Computed values

At the ωB97M-V/C-PCM//B3LYP-D4 level, the cleavage of the Si-N bond in Si(NH2)3-NHSiH3 (Si3N4 cluster model) by aqueous F⁻ in the presence of NH4⁺ (3 further explicit waters, etchant at 1 mol/L, its parts already together, associative path) (remark: this method missed its lab check; probably overstates the barrier, as another protonated group would leave first; ωB97M-V's Si-N barriers are far below those from measured etch rates) shows a Gibbs energy barrier at 25 °C (largest rise from the reactants or any minimum reached first, even off the path) of 66.2 kJ/mol and a log10 of the Eyring rate per bond in s⁻¹ (25 °C, 1 mol/L of preassociated etchant) of 1.2.
At the r²SCAN-D4/SMD//B3LYP-D4 level, Ge-H oxidation in Ge(SiH3)F2-H (SiGe model cluster) by CH3COOOH(aq) (3 further explicit waters, etchant at 1 mol/L, multistep oxidation) (remark: this method missed its lab check; the change with temperature is unreliable; ωB97M-V's barriers for Ge and SiGe are far above those from measured etch rates) shows a log10 of the Eyring rate per bond in s⁻¹ (80 °C, 1 mol/L of etchant) of -0.4.